formula	symmetry	system	method	shortest H-Ru distance [Å]
Ru	P6₃/mmc, No. 194	Si-H pair (Si on Ru's site and interstitial H), 96-site supercell, pair separation 3.55 Å, 2 common host neighbors, H coordinated by 6 Ru	DFT-r2SCAN	1.92